- CaIn₅O₈ in F-43m, temperature: 300: PET-OMAD, anharmonic (SCPH), on a structure that the potential relaxed and DFT didn't lowest static mode wavenumber in the superlattice at 300 K from SCPH using a machine-learned force field 55 cm-1, lowest static phonon frequency among unit-cell-doubling modes at 300 K from SCPH using a machine-learning interatomic potential 55 cm-1, anharmonicity measure σ including zero-point motion at 300 K from SCPH with a machine-learned potential 0.31, vibrational free energy at 300 K from SCPH with a machine-learned potential 19.6 meV/atom, SCPH stabilisation temperature with a machine-learned force field 0.0 K, anharmonicity measure σ^A at 300 K without zero-point motion (SCPH, machine-learned potential) 0.30
- Sc₃NiSi₃ in C2/m, temperature: 300: PET-MAD, anharmonic (SCPH), on a structure that the potential relaxed and DFT didn't lowest static mode wavenumber in the superlattice at 300 K from SCPH using a machine-learned force field 60 cm-1, lowest static phonon frequency among unit-cell-doubling modes at 300 K from SCPH using a machine-learning interatomic potential 68 cm-1, anharmonicity measure σ including zero-point motion at 300 K from SCPH with a machine-learned potential 0.19, vibrational free energy at 300 K from SCPH with a machine-learned potential 8.5 meV/atom, SCPH stabilisation temperature with a machine-learned force field 0.0 K, anharmonicity measure σ^A at 300 K without zero-point motion (SCPH, machine-learned potential) 0.19
- AgInSeS in I2₁2₁2₁, temperature: 300: PET-MAD, anharmonic (SCPH), on a structure that the potential relaxed and DFT didn't lowest static mode wavenumber in the superlattice at 300 K from SCPH using a machine-learned force field 12 cm-1, lowest static phonon frequency among unit-cell-doubling modes at 300 K from SCPH using a machine-learning interatomic potential 21 cm-1, static-limit frequency of the softest q = 0 optical phonon (if polar) at 300 K from SCPH with a machine-learned force field 12 cm-1, anharmonicity measure σ including zero-point motion at 300 K from SCPH with a machine-learned potential 0.31, vibrational free energy at 300 K from SCPH with a machine-learned potential -47.6 meV/atom, SCPH stabilisation temperature with a machine-learned force field 130 K